Computed values

Calculations on PbBi2Ca in P4/mmm, #123 with DFT-r2SCAN yield a density of states within about 0.2 eV of the Fermi energy of 0.522 states/eV per atom and a Fermi-surface average of vF of 7.362 10⁵ m/s.